Computed values

| Formula | Space group | System | Functional | Remark | V/N [Å³/atom] |
|---|---|---|---|---|---|
| AgCd2AlSe4 | Cm | - | r²SCAN | - | 26.8 |
| InGaP2 | P3m1 | biaxially strained by -1.5% in the (0001) plane | r²SCAN | - | 22.4 |
| MnPd2Al | P4/mmm | - | PET-OMat-S (machine-learned potential) | not the ground state | 14.8 |
| HfZr4N5 | I4/mmm | biaxially strained by +2.4% in the (001) plane | GGA-PBEsol | - | 12.2 |
| Mg2PbHg4Se7 | R3m | - | r²SCAN | - | 29.9 |
| Ga2Sn4BiAs | Aem2 | +1.2% biaxial strain in the (001) plane | GGA-PBEsol | - | 31.5 |
| Mg2SiGe2 | R3m | - | r²SCAN | - | 24.8 |
| Nb2CrMn3Ni6 | C2/m | - | GGA-PBEsol | doubtful | 11.8 |